Simulation summary

At the HSE06-D3(BJ)//r²SCAN+rVV10 level, the reaction O-H* + (O)2Zr(NEtMe)2* → (O)3Zr(NEtMe)* + HNEtMe (later ligand exchange; following O-H* + Zr(NEtMe)4 → O-Zr(NEtMe)3* + HNEtMe and then O-H* + O-Zr(NEtMe)3* → (O)2Zr(NEtMe)2* + HNEtMe; the grafted Zr is bonded to two O of the surface) on amorphous SiO2 with 4.1 OH per nm² (1.45 nm² cell) (remark: one patch of a glass that a learned potential made) shows a theoretical HOMO–LUMO gap of the thin slab before reaction (including surface states) of 4.81 eV, a position of the slab's highest filled level on the vacuum scale prior to the reaction step of -6.22 eV and a lowest unoccupied energy level of the starting slab with respect to vacuum of -1.41 eV.
At the HSE06-D3(BJ)//r²SCAN+rVV10 level, the reaction O-H* + GeBr4 → O-GeBr3* + HBr (first ligand exchange) on hydroxylated α-Al2O3 (0001) with a bridging OH density of 15.3 nm⁻² (1.37 nm² cell) shows a theoretical HOMO–LUMO gap of the thin slab before reaction (including surface states) of 5.66 eV, a position of the slab's highest filled level on the vacuum scale prior to the reaction step of -6.32 eV, a lowest unoccupied energy level of the starting slab with respect to vacuum of -0.67 eV, a theoretical gap between the highest occupied and lowest unoccupied levels of the reacted thin slab (surface states included, any gaseous product removed) of 3.93 eV, an E_HOMO (slab, vs. vacuum, after reaction, any gas product removed) of -6.86 eV and a vacuum-referenced LUMO level of the slab after the step and desorption of any gaseous product of -2.93 eV.
At the HSE06-D3(BJ)//r²SCAN+rVV10 level, the etch step (*Ge)2(*GeH)GeH + F2(g) → (*Ge)(*GeH)GeHF + *GeF (F2 breaking the Ge-Ge back bond) on Ge(100)-(2×1), with one H on each dimer atom (1.28 nm² cell) (remark: its k-points omit Γ, so the gap may be too wide) shows a theoretical HOMO–LUMO gap of the thin slab before the step, including surface states of 1.75 eV, a vacuum-referenced highest occupied eigenvalue of the slab prior to the step of -5.11 eV, a pre-reaction lowest unoccupied energy level of the slab with respect to vacuum of -3.36 eV, a theoretical electronic band gap of the thin slab model at the end of the step, including surface states, with any evolved gas removed of 1.80 eV, a highest occupied eigenvalue of the reacted slab, referenced to the vacuum level, with no gas-phase products present of -5.50 eV and an E_LUMO − E_vac of the slab (after the step, any gaseous product desorbed) of -3.69 eV.
At the HSE06-D3(BJ)//r²SCAN+rVV10 level, the reaction Si-N-H* + TaCl5 → Si-N-TaCl4* + HCl (next cycle's ligand exchange; following N-H* + SiCl4 → N-SiCl3* + HCl and then N-SiCl3* + NH3 → N-SiCl2(NH2)* + HCl and then N-SiCl2(NH2)* + NH3 → N-SiCl(NH2)2* + HCl and then N-SiCl(NH2)2* + NH3 → N-Si(NH2)3* + HCl; the grafted Si is bonded to one NH of the surface) on β-Si3N4(0001) terminated with 6.0 NH2 and 6.0 NH groups per nm² (1.50 nm² cell) shows a theoretical HOMO–LUMO gap of the thin slab before reaction (including surface states) of 4.11 eV, a position of the slab's highest filled level on the vacuum scale prior to the reaction step of -4.95 eV, a lowest unoccupied energy level of the starting slab with respect to vacuum of -0.84 eV, a theoretical gap between the highest occupied and lowest unoccupied levels of the reacted thin slab (surface states included, any gaseous product removed) of 2.48 eV, an E_HOMO (slab, vs. vacuum, after reaction, any gas product removed) of -6.24 eV and a vacuum-referenced LUMO level of the slab after the step and desorption of any gaseous product of -3.76 eV.
According to HSE06-D3(BJ)//r²SCAN+rVV10, the etch step H2O2(g) → H2O (near the surface, with no covalent bond to it) + O (on the site's neighbour Si and the site's own Si), with the surface's Si-Si (the named bond) parted (the first reaction of H2O2 near the Si-Si back bond of (*Si)2(*SiH)Si(OH)) on Si(100)-(2×1), with one H on each dimer atom (1.18 nm² cell) (remark: its k-points omit Γ, so the gap may be too wide) has a theoretical HOMO–LUMO gap of the thin slab before the step, including surface states of 2.09 eV, a vacuum-referenced highest occupied eigenvalue of the slab prior to the step of -5.39 eV, a pre-reaction lowest unoccupied energy level of the slab with respect to vacuum of -3.30 eV, a theoretical HOMO–LUMO gap of the thin slab at the transition state, including surface states of 1.16 eV and a theoretical thin-slab energy gap with the products still on the surface, taking surface states into account of 2.28 eV.